Simulation summary

[r2SCAN with semicore states] low-density amorphous InGaZnO₄ (5.53 g/cm³), Ga atom (bonded to 4 O at 1.84 to 1.89 Å), defect-free, melt-quenched sample 6 (remark: such values missed their lab check; a learned potential made the glass): ⁷¹Ga NMR quadrupolar coupling parameter C_Q = 21.4 MHz